DFT results

At the PET-MAD-S 1.6 (machine-learned potential) level, Ba₂CdO₃ [P3̄m1, trigonal] shows a G_VRH of 17.28 GPa, a Hill Young's modulus EH of 48.65 GPa, a c11 of 115.1 GPa, a c12 of 87.72 GPa, a c13 of 61.64 GPa and a c33 of 136.4 GPa.

According to r²SCAN, CsAg2Bi [Pmmn] (on the lattice of CsNa2Bi) has a mean density of states in a window of roughly ±0.4 eV centred on EF of 0.161 states/eV per atom and a frequency of the highest optical mode at Γ in the computed cell of 121.5 cm-1.

At the r²SCAN+rVV10 level, TiMoPtCu [Pmmm, orthorhombic] shows a volume of 14.3 Å³/atom.

At the PBEsol level, ordered In₀.₂Al₀.₈P [R3m, rhombohedral] (at 1.5 GPa) shows a lowest optical-branch frequency at the BZ center (negative for an imaginary mode) of 49.81 cm-1.